* tetragonal hafnium(IV) oxide, Ni$_\text{i}$ defect: r2SCAN (remark: a lower state may be missing) local magnetic moment on the Ni atom in charge state +2, within its PAW sphere 1.51 μB, local magnetic moment on the Ni atom in charge state +1, within its PAW sphere 0.87 μB
* ScAl7N8 (Cm), Ni on Sc's site, an ordered alloy: r2SCAN local magnetic moment on the Ni atom in charge state +1, within its PAW sphere 1.29 μB, local magnetic moment on the Ni atom in charge state 0, within its PAW sphere 1.78 μB, local magnetic moment on the Ni atom in charge state -1, within its PAW sphere 1.55 μB, local magnetic moment on the Ni atom in charge state -2, within its PAW sphere 0.95 μB
* monoclinic zirconium(IV) oxide (P2$_1$/c, #14), Ni$_\text{Zr}$ defect: r2SCAN local magnetic moment on the Ni atom in charge state -2, within its PAW sphere 1.67 μB, local magnetic moment on the Ni atom in charge state -3, within its PAW sphere 0.96 μB